DFT results

Au4 La1 Y1 (110) in P4/mmm, No. 123 (10.6 Å thin film) was studied in PBEsol, where its calculated band gap equals 0.00 eV.
The (10-10) surface of Sc3RhAl3Si2 in P-62m (5.7 Å film) was studied in HSE06 (remark: doubtful: it includes the strain energy of another functional's geometry), where its surface energy equals 1.64 J/m².